At the optB88-vdW//rev-vdW-DF2 level, Ti(CH3)2Cp adsorbed on Si/Ti-terminated Ti5Si3(0001) (remark: the same calculation in rev-vdW-DF2 missed its lab check; the program warned about an electronic state) shows a formation energy (against Ti(s), CH4(g) and H2(g)) of 3.46 eV.
At the PBEsol ΔSCF on r2SCAN+rVV10 geometries level, a surface In atom (bonded to 3 As, and to Cl of the adsorbate; 0.3 Å below the adsorbate-free surface's top heavy atom) beside the adsorbed product of the step HfCl4 → HfCl3* + Cl* on bare InAs(110) (coverage 0.64 per nm²) (remark: its lab check passed, but had no case like this; its calibration, in a metal, may not carry over; the product may have lower forms) shows a core-level In 3d5/2 binding energy (from the vacuum level of the adsorbate-free surface, calibrated to one measured line) of 449.00 eV.
According to r2SCAN on HSE06 geometries, scandium on the magnesium site adjacent to titanium on the magnesium site in rock-salt MgO (charge +1, spin 1, about C2v symmetry, nucleus: O with 4 Mg at 2.07 to 2.16 Å, 1 Sc at 2.11 Å and 1 Ti at 2.15 Å, 2.15 Å from the atom with the most spin, mean of 2 alike) has a quadrupole coupling eQVzz/h of ¹⁷O of 0.79 MHz and a net spin on the atom (in its Voronoi cell) of 0.057 electrons.
At the TASK level, a Si vacancy near the interface of Si4O5N2 on Si(001) (3.3 Å into the Si from interface 2, at a site bonded to 4 Si) (remark: one site in one model; includes a wider rearrangement of the stack; the carrier is trapped on other atoms nearby; its rebonding leaves an atom further out short of a bond; not converged with the cell's size; a broken-symmetry spin state; the same calculation in HSE06 missed its lab check) shows a transition level above valence band of Si (+1/0) of 0.08 eV and a transition level above valence band of Si (0/-2) of 0.95 eV.
At the ωB97X-D3(BJ) level, gaseous V(NHMe)4⁺ (singlet, cation of: tetrakis(methylamido)vanadium) shows a shortest V-N distance (center to ligand) of 1.772 Å, a longest V-N distance (center to ligand) of 1.797 Å, a smallest N-V-N angle of 106 degrees and a largest N-V-N angle of 115 degrees.
At the r2SCAN+rVV10 level, a short-circuited Pt(110)/ZrO₂(001)/Pt(110) capacitor with a monoclinic (P21/c) film (8 cation planes, film clamped to the polar phase's lattice, twofold axis a along the polar phase's long axis, fcc Pt strained to the film, abrupt single-domain model) (remark: not checked against measurements; the electrode is strained by up to 5.3%; an electrode reconstructed) shows an out-of-plane electric field in the film (magnitude) of 0.9 MV/cm.
According to HSE06, aluminum on the boron site adjacent to a boron antisite on the nitrogen site in h-BN in P6₃/mmc, No. 194 (at the measured lattice, charge +3, spin 1/2, about Cs symmetry, nucleus: N with 4 B at 1.54 to 1.57 Å, 1.57 Å from the atom with the most spin) has an isotropic ¹⁴N hyperfine coupling a of 4.58 MHz, an axial ¹⁴N hyperfine coupling b (A∥ = a + 2b) of 1.67 MHz, a quadrupole coupling eQVzz/h of ¹⁴N of 1.07 MHz, a field-gradient asymmetry η of 0.10, a net spin on the atom (in its Voronoi cell) of 0.023 electrons and a net s spin on the atom (in its PAW sphere) of 0.001 electrons.
At the rev-vdW-DF2 level, an ordered monolayer of the carboxylic acid C7H5F9O2 (R-COOH → RCOO* + ½ H2, R = 1H,1H,2H,2H-perfluorohexyl) on bare (110)-oriented tantalum surface (2.61 molecules per square nanometre, with 1 in the computational cell) (remark: a carboxylate has bent over, and binds through its carbon too) shows a number of gauche bonds in the tails of 0 per cell, a mean number of bonds to the surface of 8 per molecule, a mean bond length from the molecule's O to the surface's Ta of 2.21 Å and a mean bond length from the molecule's C to the surface's Ta of 2.49 Å.
According to LAK on r2SCAN geometries, an O atom (bonded to 3 In and 1 Ga at 2.06 to 2.26 Å) in amorphous oxide of In and Ga in the atomic ratio 1:5 (sample 8, generated by quenching, no defect introduced) (remark: such values missed their lab check; a learned potential made the glass; the sign means little, as η is near 1) has a quadrupole coupling C_Q of ¹⁷O of 1.96 MHz.
At the RPBE level, ordered V-for-Ru substitution (1 per 16 Ru sites) in Ru in P6₃/mmc, No. 194 (neutral Ru₁₅V supercell, space group P6̄m2, uniaxial tension along [0001], all other stress components relaxed) shows a true tensile stress (at 1% tensile strain) of 4.98 GPa, a true tensile stress (at 2.5% tensile strain) of 11.9 GPa, a true tensile stress (at 5% tensile strain) of 22.1 GPa, a true tensile stress (at 7.5% tensile strain) of 30.5 GPa, a true tensile stress (at 8.8% tensile strain) of 33.9 GPa and a true tensile stress (at 10% tensile strain) of 36.7 GPa.
At the r2SCAN on r2SCAN+rVV10 geometries level, an I atom (in I3Ti; bonded to Ti; one of 3 alike) of reacted TiI4 (split into ClI3Ti (with Cl from the slab, with no bond to the surface) and I (on Si)) on Si(100)-(2×1), with one Cl on each dimer atom (coverage 0.85 per nm²) (remark: other products may be lower) shows a Bader charge of I (ground state) of -0.40 e.
According to r2SCAN, interstitially incorporated Ge in amorphous Ta₃N₅ (charge state +4, averaged over the lowest-energy site in each cell) (remark: a learned potential made the glass) has a Bader charge of Ge of 2.14 e and a net spin moment of 0.0 μB.
According to B3LYP-D4/C-PCM, transition state 1 of the Si(OH)F₂-NHSiH₃ + H₂F₃⁻ reaction in water (Si-N cleavage, silicon nitride cluster model) (3 further explicit waters, etchant at 1 mol/L, associative path; at this point: Si-F forms) has a Si-N distance (bond to the leaving group) of 1.695 Å, a magnitude of the imaginary frequency of 166 cm-1, a Si-F distance (forming bond) of 2.299 Å and an angle between the forming bond and the bond to the leaving group of 80 degrees.
According to LAK on r2SCAN geometries, an O atom (bonded to 2 In and 1 Zn at 1.93 to 2.12 Å) in amorphous oxide of In and Zn in the atomic ratio 1:3 (sample 5, generated by quenching, no defect introduced) (remark: such values missed their lab check; a learned potential made the glass) has a quadrupole coupling C_Q of ¹⁷O of 4.31 MHz.
At the HSE06 level, an O vacancy plus N close to the interface between amorphous Al₂O₃ and β-phase Ga₂O₃(2̄01) (interface 1, 1.1 Å deep in β-Ga₂O₃) (remark: one site in one model; not checked against measurements) shows a binding energy (positive if bound) relative to a free N atom (charge +1 before and after) of 4.19 eV, a binding energy (positive if bound) relative to a free N atom (charge 0 before and after) of 4.58 eV, a binding energy (positive if bound) relative to a free N atom (Fermi level at the VBM of β-Ga2O3) of 1.42 eV, a binding energy (positive if bound) relative to a free N atom (Fermi level at mid-gap of β-Ga2O3) of 4.02 eV and a binding energy (positive if bound) relative to a free N atom (Fermi level at the CBM of β-Ga2O3) of 5.82 eV.
At the r2SCAN level, Ge diffusion along the coincidence interface of Cu(111) with Ti-terminated TiN(111) (matched at 4:3 surface cells, rotated by 30°, TiN strained by -2.4% and -2.4%) (remark: this method missed its lab check; an idealized interface; may depend on the cell's width) shows a migration barrier of the Ge interstitial or interstitialcy (along [-101]) of 0.54 eV and a migration barrier of the Ge interstitial or interstitialcy (along [1-21]) of 0.54 eV.
At the r2SCAN+rVV10 level, antipolar orthorhombic (Pbca) Hf0.5Zr0.5O2 with Sn on 6.25% of the cation sites (clamped to the polar phase's (111) plane at 0% biaxial strain, in its own lowest orientation, one quasi-random Hf15Zr15Sn2O64 cell) shows an effective coordination number of O of 3.5 and a mean bond length of O of 2.141 Å.
According to r2SCAN on HSE06 geometries, nickel on the titanium site in anatase TiO₂ (charge +1, spin 1/2, about Cs symmetry, nucleus: O with 1 Ni at 1.84 Å and 2 Ti at 2.17 to 2.39 Å, with the most spin) (remark: a lower, rearranged state exists) has a quadrupole coupling eQVzz/h of ¹⁷O of -11.6 MHz and a net spin on the atom (in its Voronoi cell) of 0.862 electrons.
At the PBE0-D3(BJ)//ωB97X-D3(BJ) level, gaseous MoCl(NCMe)2 (name: bis(acetonitrile)chloromolybdenum) (remark: not checked against measurements; the ion may have a lower form) shows an adiabatic electron affinity of 1.33 eV.
According to DD-r2SCAN, tungsten on the hafnium site adjacent to an oxygen vacancy in monoclinic HfO₂ in P2₁/c, No. 14 (O sublattice position coordinated by 4 Hf atoms, mean separation 2.20 Å, total spin magnetization 2 μB (charge state +2), 1 μB (charge state +1), metastable state of the +2 defect) (remark: the host also self-traps holes; such barriers missed their lab check, and real ones can be far lower) has a classical capture barrier from the configuration-coordinate curves (hole capture at charge +1) of 1.73 eV and a Marcus capture barrier (hole capture at charge +1) of 1.38 eV.
At the ωB97M-V/SMD//B3LYP-D4 with 12 explicit outer waters level, the water-solvated [Cr(C₆H₄O₂)(OH)(H₂O)₃] complex (octahedral, quartet, ligand bound by 2 phenolic O; ligand, in any protonation state: catecholate) shows a total intrinsic atomic orbital charge on the outer waters of 0.02 e.
According to r2SCAN+rVV10, the reaction S-S + HCl → S-Cl + H-S of one molecule with one S-S bond in non-crystalline GeS₂ (one 2.05 Å S–S bond picked for a low transition state, attacked S bonded to 1 S and 1 Ge, leaving S bonded to 1 S and 1 Ge at 100° to the bond) (remark: not checked against measurements; a learned potential made the glass) has an energy of the molecule beside the bond before it reacts (relative to the free gas and the empty glass) of -0.19 eV.
According to r2SCAN+rVV10 with PBEsol's Born charges and ε∞, RP-phase Sr₄Hf₃O₁₀ (coherent (001) film at +2% biaxial strain, one P21/c domain, ideal R-P cell axes chosen so that a ≤ b, 0 K, strain held constant) (remark: not checked against measurements; the Ruddlesden-Popper cell can't hold tilts that may lower it) has a mean static permittivity of 37.4, a static permittivity normal to the film of 17.9, a static permittivity along a of 47.2, a static permittivity along b of 47.2 and a static permittivity along c of 17.9.
According to r2SCAN+rVV10, the etch step SF6(g) → F and SF5, at the surface (SF6 breaking its S-F bond) on zinc-blende-structure ZnS(110), clean (1.22 nm² surface cell) (remark: not checked against measurements) has an adsorption energy before reaction (negative if bound) of -0.32 eV and a reaction energy (from the separated reactants to the product, at the best site found) of 0.74 eV.
According to ωB97M-V/SMD//B3LYP-D4, Si–O bond hydrolysis of Si(SiH₃)₃–OH (Si cluster model) in water (associative route in pure H₂O, 3 explicit waters in addition to the reactants) (remark: this method missed its lab check) has a Gibbs energy barrier at 25 °C (largest rise from the reactants or any minimum reached first) of 100.8 kJ/mol and a log10 of the Eyring rate per bond in s⁻¹ (25 °C, in pure water) of -4.9.
At the HSE06+rVV10 on r2SCAN+rVV10 geometries level, one gallium atom on free-standing monolayer 1H-MoSe₂ with a vacancy of one molybdenum and three of its selenium neighbours (cut from the upper face) (remark: not checked against measurements; leaving the opening costs more) shows a barrier to pass through the sheet from its deepest site of 0.82 eV.
According to r2SCAN+rVV10, the ligand transfer F* + TiBr4 → Br* + TiFBr3, which hands Br to a top Zn atom (originally bonded to 4 F and 1 O) on fluorinated wurtzite ZnO(10-10), with 11.9 F per nm² (1.34 nm² cell) (remark: this method missed its lab check on barriers; a higher saddle may lie on the way; a ligand has nearly transferred in the adsorbed state; a lower path may exist; the barrier may be largely the molecule's release from another site; the surface is metastable, as it has a lower form) has an activation barrier (from the adsorbed state) of 1.01 eV and an overall barrier (largest rise from any state to a later one, desorption included) of 1.01 eV.
According to r2SCAN, mode I cleavage on (111) in ZnTe in F4̄3m, No. 216 (split across an interplanar gap of 2.65 Å, exposing zinc on one face and tellurium on the opposite face) has a traction (at a rigid opening of 0.15 Å) of 5.44 GPa, a traction (at a rigid opening of 0.3 Å) of 8.28 GPa, a traction (at a rigid opening of 0.45 Å) of 9.71 GPa, a traction (at a rigid opening of 0.6 Å) of 10.2 GPa, a traction (at a rigid opening of 0.68 Å) of 10.1 GPa and a traction (at a rigid opening of 0.8 Å) of 10.1 GPa.
According to rev-vdW-DF2, the elementary step *SiOC(CH₃)(CHC(CH₃)(O)) → *acac + *Si over Ir(100) (acac: acetylacetonate) (remark: not checked against measurements) has a reaction energy (each species adsorbed separately) of -0.27 eV.
According to optB86b-vdW on r2SCAN geometries, diffusion of interstitial beryllium in TiSi in Pnma, No. 62 (a > c > b) (remark: not checked against measurements) has a migration barrier (along [010]) of 2.10 eV, a migration barrier (in all three dimensions) of 2.52 eV and a solution energy at the highest saddle (against bulk Be) of 4.01 eV.
At the PBE0-D3(BJ)/SMD//B3LYP-D4 level, Ge–N bond cleavage in GeF₃-NHGe(OH)₃ (a cluster model of an oxidized germanium nitride surface) by OH⁻ in aqueous solution (explicit solvation by 3 further H2O, 1 mol dm⁻³ etchant, by an associative mechanism) (remark: this method missed its lab check) shows a Gibbs energy barrier at 25 °C (largest rise from the reactants or any minimum reached first) of 37.4 kJ/mol and a log10 of the Eyring rate per bond in s⁻¹ (25 °C, 1 mol/L of etchant) of 6.2.
According to rev-vdW-DF2, the band of the Hf-N stretch of NH2 bonded to Hf (mixed with the motion of the slab's own bonds; one mode per cell) at the reacting site after the step N-H* + N-Hf(NH2)3* → (N)2Hf(NH2)2* + NH3 (earlier: HfCl4 binds at N-H and loses Cl as HCl, then NH3 replaces the grafted group's Cl with NH2, releasing HCl (three times)) on β-Si₃N₄(0001) with surface densities of 6.0 nm⁻² for NH₂ and 6.0 nm⁻² for NH (cell area 1.5 nm²) (remark: the product may have lower forms) has a mean length of the stretching bonds of 2.078 Å.